Within r²SCAN+U, CrMoO4 (C2/m) is found to have a heat of formation of -2.1 eV/atom.
trigonal Ba$_4$H$_2$O$_5$ (P$\bar{3}$m1, no. 164) was studied in r²SCAN+rVV10, where its heat of formation equals -2.4 eV/atom.
Within r2SCAN meta-GGA, hexagonal Be$_3$Ni$_2$Ti (P6/mmm, no. 191) (spin-restricted) is found to have a heat of formation of -0.4 eV/atom.
tetragonal CrF$_3$Rb perovskite was studied in r²SCAN+U, where its heat of formation equals -2.9 eV/atom.
Within PBE0, monoclinic CrFe$_2$LiO$_4$ (C2, no. 5) is found to have a heat of formation of -1.9 eV/atom.
Within DFT (PBE), La3Ir5Si (P-3m1) is found to have a heat of formation of -0.8 eV/atom.
Within r²SCAN+rVV10, orthorhombic Po$_2$S$_3$ (Pnma, no. 62) is found to have a heat of formation of 0.0 eV/atom.
Within r2SCAN meta-GGA, trigonal AlBBaO$_4$ (P3, no. 143) is found to have a heat of formation of -3.0 eV/atom.
Within r2SCAN meta-GGA, cubic C$_3$Lu$_4$ (Pm$\bar{3}$m, no. 221) is found to have a heat of formation of -0.4 eV/atom.
Within r2SCAN meta-GGA, hexagonal LiSnY (P$\bar{6}$2m, no. 189) is found to have a heat of formation of -0.8 eV/atom.
Within r2SCAN meta-GGA, Rb2BaAu4Te4 (Pmm2) is found to have a heat of formation of -0.8 eV/atom.
hexagonal Br$_3$Cl$_3$Pr$_2$ (P$\bar{6}$, no. 174) was studied in r²SCAN+rVV10, where its heat of formation equals -2.5 eV/atom.
Within r2SCAN meta-GGA, orthorhombic As$_2$P$_4$Pt$_3$ (Pbca, no. 61) is found to have a heat of formation of -0.7 eV/atom.
Li3Cu2O4 (C2/m) was studied in r2SCAN meta-GGA, where its heat of formation equals -1.4 eV/atom.
Within r²SCAN+rVV10, rhombohedral BiCa$_2$NbO$_6$ (R3, no. 146) is found to have a heat of formation of -2.8 eV/atom.
rhombohedral AgF$_6$Rb (R$\bar{3}$, no. 148) was studied in r2SCAN meta-GGA, where its heat of formation equals -1.5 eV/atom.
Within r2SCAN meta-GGA, BaMg2Bi2 (P-3m1) is found to have a heat of formation of -0.8 eV/atom.
rhombohedral Cs$_2$MgO$_6$Te$_2$ (R$\bar{3}$m, no. 166) was studied in r²SCAN+rVV10, where its heat of formation equals -1.8 eV/atom.
Within r2SCAN meta-GGA, orthorhombic CaO$_4$ (Cmmm, no. 65) is found to have a heat of formation of -1.1 eV/atom.
tetragonal Co$_2$O$_6$Te (P4$_2$/mnm, no. 136) was studied in r²SCAN+U+rVV10, where its heat of formation equals -1.2 eV/atom.
Within r²SCAN+rVV10, tetragonal AuI$_4$K (I4/mcm, no. 140) is found to have a heat of formation of -0.6 eV/atom.
cubic Br$_2$ORb$_6$ (Fm$\bar{3}$m, no. 225) was studied in r²SCAN+rVV10, where its heat of formation equals -1.1 eV/atom.
trigonal Ba$_3$Nb$_2$O$_9$Ra (P3, no. 143) was studied in DFT (PBEsol), where its heat of formation equals -2.9 eV/atom.
Within HSE06 hybrid DFT, trigonal BaCaMo$_2$O$_8$ (P$\bar{3}$m1, no. 164) is found to have a heat of formation of -2.5 eV/atom.